DFT results

Crystal; System; Theory; Remark; Quadrupole coupling C_Q of ²H [MHz]; Field-gradient asymmetry η
amorphous-phase InGaZnO4; "H atom (of a hydroxyl; nearest O at 0.978 and 2.00 Å; its O has Zn at 1.99 Å (which has 4 O), In at 2.18 Å (6 O), Zn at 2.31 Å (5 O)) at interstitial H (charge +1; as a hydroxyl; nearest metals Zn at 2.3 Å, In at 2.5 Å, Zn at 2.6 Å, Ga at 2.6 Å and Zn at 2.8 Å)"; r²SCAN; "such values missed their lab check, which had only other elements; a learned potential made the glass"; 0.255; 0.06